Computed values

When ordered MgIn0.5Ga0.5 (P4/mmm, no. 123) is calculated with r2SCAN, the ρλ product along the least favorable axis is 8.77 ×10⁻¹⁶ Ω m². When C4H4BrCu3N6 (P-1, no. 2) is calculated with r2SCAN+rVV10, the atomic volume is 11.8 Å³ per atom. When TiRhZn2 (Pmmn, no. 59) is calculated with r2SCAN, the titanium 3d density of states at the Fermi energy per eV per titanium atom is 1.00, the rhodium 4d density of states at the Fermi energy per eV per rhodium atom is 0.35 and the zinc 3d density of states at the Fermi energy per eV per zinc atom is 0.011. We ran r2SCAN on Ta4VB6 (Cmmm, no. 65) and found that its atomic volume is 10.3 Å³ per atom.